r2SCAN gives InSbO2 (space group P63/mmc, #194) a modulus of rigidity (G) of 45 GPa and a Young modulus of 121 GPa.

r2SCAN predicts that Hg16Cd15TcO16Se16 (space group P1, #1) has a modulus of rigidity (G) of 13 GPa and a Young modulus of 35 GPa.

r2SCAN predicts that Sc2Mn3Si (space group P63/mmc, #194) (without spin polarization) has a modulus of rigidity (G) of 81.6 GPa and a Young modulus of 211 GPa.

r2SCAN predicts that MnZnAs (space group P21/m, #11) has a modulus of rigidity (G) of 39 GPa and a Young modulus of 99 GPa.

r2SCAN gives orthorhombic Ca3Mn2O7 (space group Cmc21, #36) a modulus of rigidity (G) of 86 GPa and a Young modulus of 221 GPa.

r2SCAN gives MnGaAl2 (space group I4/mmm) a modulus of rigidity (G) of 54 GPa and a Young modulus of 135 GPa.

r2SCAN gives YCoAl2 (space group Cmcm, #63) a modulus of rigidity (G) of 52 GPa and a Young modulus of 132 GPa.

r2SCAN predicts that Pd7InGe2 (space group I4/mmm) has a modulus of rigidity (G) of 49 GPa and a Young modulus of 133 GPa.

r2SCAN gives Co23Rh24PdAs24 (space group Pm, #6) a modulus of rigidity (G) of 60 GPa and a Young modulus of 165 GPa.

r2SCAN gives CdAu2F8 (space group P4/mcc, #124) a modulus of rigidity (G) of 20 GPa and a Young modulus of 47 GPa.

r2SCAN predicts that Ba3AlAs3 (space group Cmce, #64) has a modulus of rigidity (G) of 20 GPa and a Young modulus of 50 GPa.

r2SCAN predicts that Al2Ti5N3 (space group R-3m) has a modulus of rigidity (G) of 132 GPa and a Young modulus of 320 GPa.

r²SCAN+rVV10 gives La3Nd2Sn4 (space group P21/c, #14) a modulus of rigidity (G) of 27 GPa and a Young modulus of 70 GPa.

r²SCAN+rVV10 predicts that Zr3GeO (space group Cmcm, #63) has a modulus of rigidity (G) of 85 GPa and a Young modulus of 217 GPa.

r2SCAN predicts that MgZr5N6 (space group C2/m, #12) has a modulus of rigidity (G) of 164 GPa and a Young modulus of 403 GPa.

r2SCAN gives Ti4NiSi4 (space group Pnma, #62) a modulus of rigidity (G) of 73 GPa and a Young modulus of 189 GPa.